* SnPtSe$_{4}$, two-dimensional (2D) nanosheet: DFT (PBE) mean nearest-neighbor separation 2.570 Å, thickness t measured between outermost atomic centres 3.018 Å, unit-cell parameter a 3.810 Å, unit-cell parameter b 6.581 Å, average distance from the Se site to its 3 nearest neighbors 2.634 Å
* Ti2Ta2Si3Ge (Pmm2), +3.6% biaxial strain in the (001) plane, other dimensions held: DFT (PBEsol) mean nearest-neighbor separation 2.649 Å, min. Si–1NN distance 2.617 Å, maximum first-shell Si–neighbour separation r$_{max}$ 3.225 Å
* MnP-type nickel monosilicide (Pnma), +3% shear strain between [010] and [100]: DFT (PBEsol) mean nearest-neighbor separation 2.264 Å, min. Si–1NN distance 2.264 Å, maximum first-shell Si–neighbour separation r$_{max}$ 2.690 Å
* Sn$_{2}$GeSe$_{6}$, two-dimensional (2D) nanosheet, +1.5% biaxial strain in its plane: DFT (PBEsol) mean nearest-neighbor separation 2.616 Å, thickness t measured between outermost atomic centres 3.081 Å, min. Sn–1NN distance 2.720 Å, maximum first-shell Sn–neighbour separation r$_{max}$ 2.720 Å
* diindium trioxide (Ia$\bar{3}$), on the lattice of Gd2O3: DFT (PBEsol) mean nearest-neighbor separation 2.257 Å, average distance from the In site to its 6 nearest neighbors 2.301 Å
* NiSnSe (P213), -3% biaxial strain in the (111) plane, other dimensions held: DFT (PBE) mean nearest-neighbor separation 2.438 Å, min. Ni–1NN distance 2.372 Å, maximum first-shell Ni–neighbour separation r$_{max}$ 2.576 Å
* Te$_{2}$As$_{2}$S (C2/m), +2.4% biaxial strain in the (100) plane, other dimensions held: PBE+D3(BJ) mean nearest-neighbor separation 2.637 Å, min. Te–1NN distance 2.697 Å, maximum first-shell Te–neighbour separation r$_{max}$ 3.086 Å
* iron(III) oxychloride (P2/c), -1.5% uniaxial strain along [100], other dimensions held: rVV10 mean nearest-neighbor separation 2.061 Å, min. Cl–1NN distance 2.361 Å, maximum first-shell Cl–neighbour separation r$_{max}$ 2.361 Å
* AlCu (P4/mmm), +2.25% biaxial strain in the (001) plane, other dimensions held: DFT (PBEsol) mean nearest-neighbor separation 2.616 Å, min. Cu–1NN distance 2.616 Å, maximum first-shell Cu–neighbour separation r$_{max}$ 2.881 Å
* barium iron tantalate (P4/mmm), +3% biaxial strain in the (001) plane, other dimensions held: DFT (PBE) (remark: not the ground state) mean nearest-neighbor separation 2.196 Å, min. Ta–1NN distance 1.975 Å, maximum first-shell Ta–neighbour separation r$_{max}$ 2.073 Å
* GeSiO$_{3}$, two-dimensional (2D) nanosheet, on the lattice of GeTiO3: DFT (PBEsol) mean nearest-neighbor separation 1.887 Å, thickness t measured between outermost atomic centres 3.781 Å, average distance from the Si site to its 6 nearest neighbors 1.845 Å
* CaAl2Si2 (P-3m1), on the lattice of SrAl2Si2: DFT (PBEsol) mean nearest-neighbor separation 2.649 Å, average distance from the Ca site to its 6 nearest neighbors 3.113 Å
* rutile-type iron difluoride, +1% biaxial strain in the (001) plane: DFT (r2SCAN) (remark: doubtful) mean nearest-neighbor separation 1.986 Å
* ZnSiSb2 (P4/mmm), on the lattice of ZnSiBi2: DFT (PBEsol) mean nearest-neighbor separation 3.072 Å, average distance from the Sb site to its 14 nearest neighbors 3.318 Å
* ordered Hf$_{0.25}$Zr$_{0.75}$O$_{2}$ (Pmm2), +2% biaxial strain in the (100) plane, other dimensions held: DFT (PBEsol) mean nearest-neighbor separation 2.069 Å, min. Zr–1NN distance 2.067 Å, maximum first-shell Zr–neighbour separation r$_{max}$ 2.090 Å
* EuRh2As2 (I4/mmm), on the lattice of EuFe2As2: DFT (PBE) mean nearest-neighbor separation 2.570 Å, average distance from the Rh site to its 4 nearest neighbors 2.441 Å